Crystal  Symmetry  Case  Theory  Remark  EA [eV]
BiSbTe3  R3m  sheet, 3 layers  rev-vdW-DF2  doubtful  4.8
sodium beryllium antimonide (NaBeSb)  P6_3/mmc, #194  (11-20) facet, 4.1 Å slab  HSE06 hybrid DFT  -  2.5
Mg2SrP2O8 (10-11) surface  P-3, #147  11.8 Å slab  r2SCAN+rVV10  -  1.8
PdRb2Cl3I (110) surface  Amm2, #38  8.2 Å slab  sX-LDA  -  3.9
monoclinic NaSbS2  C2/c  (001) surface, 5.7 Å film  PBEsol+D3  -  3.9
LaSeO3F (010) surface  P2_1/m, #11  3.7 Å slab  r2SCAN meta-GGA  -  2.2
Hg2CdSeTe2 (100) surface  Cmc2_1, #36  20.2 Å slab  DFT-LDA  -  4.9
ZnRe2O8 (zinc perrhenate)  P-3m1, #164  freestanding sheet, 2-layer stack  HSE03  -  4.7
ZnSnBi2 intermetallic  I-42d, #122  (110) facet, 4.6 Å slab  SG4  -  3.9
tin mercury sulfide (Sn2HgS3)  I4/mmm, #139  (100) facet, 8.1 Å slab  GGA-PBEsol  -  3.7
AgNbSe3  Cmcm  (100) surface, 3.5 Å film  HISS  doubtful: this k-mesh is coarse for a metal  5.0
rubidium sodium selenide (RbNaSe)  P4/nmm, #129  (100) facet, 9.6 Å slab  PBEsol+D3(BJ)  -  1.9